Simulation summary

r2SCAN gives Fe$_6$Ta$_6$Ti (R$\bar{3}$m) a density of 12.88 g cm⁻³, a decomposition energy (negative if stable) of 3 meV/atom, an atomisation energy per atom of 6.29 eV/atom and a density of states at the Fermi level of 0.73 per eV per atom.

r2SCAN+rVV10 gives BeZn$_3$Te$_4$ (P2$_1$/m) a density of 5.48 g cm⁻³ and an atomisation energy per atom of 2.81 eV/atom.